Calculated properties

compound  case  theory  remark  result
gaseous FeCl(CO)2⁺  quintet, cation of: dicarbonylchloroiron  ωB97X-D3(BJ)  -  ZPVE 0.435 eV; harmonic wavenumber of the lowest-frequency vibration 42 cm-1; highest harmonic frequency ω_max 2354 cm-1
gaseous Cu(PF3)⁺  singlet, cation of: (trifluorophosphine)copper  ωB97X-D3(BJ)  -  ZPVE 0.294 eV; harmonic wavenumber of the lowest-frequency vibration 146 cm-1; highest harmonic frequency ω_max 1015 cm-1
gaseous C2F4  name: tetrafluoroethylene  ωB97X-D3(BJ)  -  ZPVE 0.597 eV; harmonic wavenumber of the lowest-frequency vibration 201 cm-1; highest harmonic frequency ω_max 1955 cm-1
gaseous Ru(CO)4(NCMe)⁺  doublet, cation of: (acetonitrile)tetracarbonylruthenium  ωB97X-D3(BJ)  -  ZPVE 2.208 eV
gaseous MoOBr⁻  triplet, anion of: bromooxomolybdenum  ωB97X-D3(BJ)  a ground state's spin is unsure  ZPVE 0.084 eV
gaseous TeH(NCO)⁺  doublet, cation of: hydrido(isocyanato)tellurium  ωB97X-D3(BJ)  -  ZPVE 0.552 eV; harmonic wavenumber of the lowest-frequency vibration 128 cm-1; highest harmonic frequency ω_max 2351 cm-1
gaseous VMe2  name: dimethylvanadium  ωB97X-D3(BJ)  -  ZPVE 1.835 eV
gaseous GaH(NMe2)2⁻  doublet, anion of: bis(dimethylamido)hydridogallium  ωB97X-D3(BJ)  the ion is at best metastable  ZPVE 4.563 eV